Computed values

At the PBE0-D3(BJ)//ωB97X-D3(BJ) level, the gas-phase dissociative ionization e⁻ + W(CO)5(N2) → W(CO)4(N2) + CO⁺ + 2 e⁻ (remark: not checked against measurements) shows a thermochemical threshold at 0 K of 15.97 eV.
At the r2SCAN-D4//ωB97X-D3(BJ) level, the gas-phase DEA reaction AlCl(OH2) + e⁻ → Al(OH2) + Cl⁻ (remark: not checked against measurements; a structure keeps a stray imaginary mode) shows a thermochemical threshold at 0 K of 1.55 eV.
According to r2SCAN-D4//ωB97X-D3(BJ), the gas-phase dissociative electron attachment e⁻ + MeNO2 → CH2NO2⁻ + H (parent molecule: nitromethane) (remark: not checked against measurements) has a thermochemical threshold at 0 K of 1.75 eV.
According to B2GP-PLYP-D3(BJ)//ωB97X-D3(BJ), the gas-phase dissociative ionization e⁻ + AlH(nBu) → Al(nBu) + H⁺ + 2 e⁻ (remark: not checked against measurements) has a thermochemical threshold at 0 K of 15.57 eV.
At the CCSD(T)//ωB97X-D3(BJ) level, the gas-phase dissociative electron attachment e⁻ + MoO2(OMe) → MoO2⁻ + OCH3 (remark: not checked against measurements; some of this molecule's thresholds have a large triples correction) shows a thermochemical threshold at 0 K of 2.48 eV.
According to r2SCAN-D4//ωB97X-D3(BJ), the Co(OAc) + rearranged OAc⁺ + 2e⁻ channel in the electron ionization of gas-phase Co(OAc)2 (remark: not checked against measurements) has a thermochemical threshold at 0 K of 12.61 eV.
At the r2SCAN-D4//ωB97X-D3(BJ) level, the formation of the BH2⁺/H⁻ ion pair in electron collisions with free BH3 molecules (remark: not checked against measurements) shows a thermochemical threshold at 0 K of 12.15 eV.
At the PBE0-D3(BJ)//ωB97X-D3(BJ) level, the gas-phase ion-pair formation e⁻ + SnMeBr2 → SnMeBr⁺ + Br⁻ + e⁻ (remark: not checked against measurements) shows a thermochemical threshold at 0 K of 7.16 eV.